First-principles data

InGaAs2N4 (P3m1) by DFT-PBE -> compression modulus 109 GPa
SiGeN2O (Cc, #9) by DFT-PBE -> shortest Ge–neighbor distance in the first coordination shell 1.780 Å, longest Ge–neighbour distance in the first coordination sphere 1.847 Å
RuCoPd2Si8 (P2/m) by DFT (LDA) -> mean distance between the palladium site and the 8 closest atoms 2.461 Å
ruthenium arsenide (RuAs4) (P21/c, #14) by PET-MAD-S 1.6 (machine-learned potential) -> wavenumber of the lowest-lying optical phonon at the Brillouin zone centre (negative if imaginary) 107.6 1/cm
SbB2N3 (P3m1, #156) by PET-MAD-S 1.6 (machine-learned potential) (remark: doubtful: it includes the strain energy of another functional's geometry) -> formation enthalpy 0.01 eV atom⁻¹
InGaPSb (Pmm2, #25), -1.2% (100) biaxial strain by DFT-PBE -> atomic volume 27.6 Å³/atom
HfZrS2Se2 (C2, #5) by DFT-PBEsol -> crystallographic density Dx 4.521 g/cm^3, average nearest-neighbor distance 2.424 Å, unit-cell edge length a 8.213 Å, length of lattice vector b 10.70 Å, lattice parameter c 5.791 Å, angle β between the conventional lattice vectors a and c 134.8 degrees
ScTaO4 (P-4m2) by DFT (LDA) (remark: doubtful: it includes the strain energy of another functional's geometry) -> formation enthalpy -3.45 eV atom⁻¹
delta-yttrium dihydride (Fm-3m, #225) by PET-MAD-S 1.6 (machine-learned potential) -> polycrystalline longitudinal sound velocity 5.607 km/s, shear sound speed (polycrystalline) 3.329 km/s, Debye temperature from elastic constants 481.9 K; vs experiment: Debye temperature = 537 K
Ag3Cu3Bi2 intermetallic (Pmm2, #25), biaxially strained by +3% in the (001) plane, cell otherwise fixed by vdW-DF-cx -> electronic density of states near the Fermi level (within about 0.2 eV) 0.397 states/eV per atom, total energy per atom referenced to zero strain 19.38 meV atom⁻¹, direction-averaged in-plane stress σip (positive for tension) 5.330 GPa
cubic HfO2 (Fm-3m) by revPBE -> relative energy E_rel (reference: P21/c structure) 101.6 meV atom⁻¹
InSbSTe2, sheet by DFT (LDA) (remark: doubtful: it includes the strain energy of another functional's geometry) -> formation enthalpy -0.15 eV atom⁻¹
Al2AsSb (R3m) by PBE+D3(BJ) -> atomic volume 25.9 Å³/atom
Ag3Cu3Sn2 intermetallic (Pm, #6), -3% (001) biaxial strain by LDA (VWN) -> electronic density of states near the Fermi level (within about 0.2 eV) 0.255 states/eV per atom
W3MoS4Te4 (Pm, #6) by PET-OMat-S (machine-learned potential) (remark: doubtful: it includes the strain energy of another functional's geometry) -> formation enthalpy -0.34 eV atom⁻¹
Sr2TiSnO6 (Fm-3m), -2.4% uniaxial strain along [110], other dimensions held by DFT-PBE -> average nearest-neighbor distance 2.120 Å, shortest O–neighbor distance in the first coordination shell 1.936 Å, longest O–neighbour distance in the first coordination sphere 2.060 Å